r2SCAN predicts that NaAuH2 in R-3m has a calculated band gap of 2.2 eV.
r2SCAN+rVV10 gives α-VIr a net moment of 0.0 μB per atom.
PBE gives CsScRh5As2 in P4/mmm, no. 123 a density of 7.61 g/cm³, an energy above competing phases of 66 meV/atom, a cohesive energy of 4.92 eV/atom and a states at Fermi level of 0.65 per eV per atom.
HSE06 gives ErScCl6 in R-3 (remark: 4f levels left out) a calculated band gap of 5.1 eV.
r2SCAN predicts that RbN3 in R-3m has a density of 2.24 g/cm³ and a cohesive energy of 3.93 eV/atom. Experimentally, RbN3 (I4/mcm) has a density of 2.79 g/cm³.
r2SCAN ΔSCF with a full core hole gives the H-Si-CH2-Si-CH3 dimer configuration subjected to a strain of +0.5% a Si 2p shift of the right atom of 0.61 eV.
HSE06 gives SiO2 in C2/m, no. 12 a calculated band gap of 7.2 eV. Experiment gives SiO2 (phase not stated) a band gap of 9.0 eV (indirect).
RPBE predicts that a ScNiGe(101) slab in Pnma, no. 62 has an energy of CH4's fragments side by side in RPBE of -0.29 eV.
r2SCAN predicts that NiRhIr2 in P4mm, no. 99 has a net moment of 0.2 μB per atom.
r2SCAN predicts that AgCdSb2O7 in Imma, no. 74 has a largest atomic moment of 0.45 μB, a magnetisation of 0.00 T and a lead of parallel spins over the best other order of -17 meV per magnetic atom.
PBEsol gives Si: the Si(001) surface with 2 B and 4 H added, structure 822b1f an energy from the start of 0.29 eV.
r2SCAN+rVV10 predicts that the (100) surface of CeRu2OsB2 in Cmmm has a surface energy of 2.7 J/m².